Q: What does DFT (PBEsol) give for ScGa$_2$Al$_3$N$_6$ [C2/m, monoclinic]?
A: The mean electronic relative permittivity is 6.967.

Task: estimate the PET-MAD-S 1.6 (machine-learned potential) result for Ti$_6$VW$_3$Si$_6$ [P312, trigonal].
Answer: shear modulus (Hill average) 104.3 GPa, Young's modulus (Hill average) 260.7 GPa, highest zone-centre vibration of the computed cell 445.7 cm⁻¹, energy of mixing from Ti3V2Si3 and Ti3W2Si3 in the P63/mcm structure -6.393 meV/atom, Poisson's ratio (Hill average) 0.250 and longitudinal speed of sound in a polycrystal 6.509 km/s

Q: What does revPBE give for neutral interstitial Cu (Cu$_{i}$) in NaSbTe$_2$ [R-3m, rhombohedral] (calculated in a cell of 28 atoms) (remark: doubtful)?
A: The net spin moment of the cell is 0.388 μB and the largest spin moment on one atom is 0.025 μB.

Q: What does DFT (PBEsol) give for ScInO$_3$ [R3c, rhombohedral]?
A: The calculated band gap is 2.9 eV.

Task: estimate the DFT (PBEsol) result for the Pb$_2$SnCd$_2$S$_5$ (11-20) surface [R3m, rhombohedral] (4.0 Å thick).
Answer: calculated smallest direct gap 1.905 eV

Task: estimate the DFT (PBEsol) result for the (001) surface of RuPd2NiGe2 [P-4m2] (12.8 Å film).
Answer: mean distance to the nearest neighbour 2.468 Å, distance between the film's outermost nuclei 10.70 Å and shortest distance between two atoms 2.427 Å

Task: estimate the r2SCAN meta-GGA result for the La$_2$Sb (100) surface [I4/mmm, tetragonal] (4.7 Å thick).
Answer: work function 2.8 eV

Q: What does DFT (PBEsol) give for neutral interstitial Li (Li$_{i}$) in PbBi$_2$TiO$_6$ [R3, rhombohedral] (calculated in a cell of 30 atoms)?
A: The calculated widest gap near the Fermi level is 0.840 eV and the calculated gap between filled and empty levels is 0.168 eV.

Task: estimate the DFT (PBEsol) result for a neutral Al vacancy in InAlS3 [R3c] (30-atom cell, from the pure elements) (remark: doubtful: it includes the strain energy of another functional's geometry).
Answer: formation energy 5.9 eV

Q: What does PET-MAD-S 1.6 (machine-learned potential) give for CdSnAs$_2$ [R-3m, rhombohedral]?
A: The volume is 23 Å³ per atom.

Task: estimate the PET-OMat-S (machine-learned potential) result for a neutral Ti-on-Cr antisite (Ti$_{Cr}$) in TiCrC$_2$ [R-3m, rhombohedral] (28-atom cell, chemical potentials of the pure elements).
Answer: formation energy -1.9 eV

Q: What does EAM (force field) give for MoFeAl [I4mm, tetragonal]?
A: The lowest optical phonon at the zone centre (negative if imaginary) is 175.2 cm⁻¹.